Computed values

When the (V_O + Ge_Si) complex in alpha-quartz silicon dioxide (charge -1, spin 1/2, about C1 symmetry, nucleus: O with 2 Si at 1.60 to 1.66 Å, 3.45 Å from the atom with the most spin) is calculated with r2SCAN on HSE06 geometries (remark: a lower, rearranged state exists), the ¹⁷O CQ is -5.42 MHz and the site spin magnetisation (Voronoi-cell integration) is 0.012 electrons.

We ran HSE06 hybrid DFT on the (F_i + Al_Hf) complex in monoclinic hafnia (P2_1/c) (charge -1, spin 1/2, about C1 symmetry, nucleus: O with 3 Hf at 2.06 to 2.13 Å, 2.49 Å from the atom with the most spin) (remark: this charge is never the stable one; the sign means little, as η is near 1) and found that its ¹⁷O CQ is -1.08 MHz and its asymmetry parameter η is 0.97.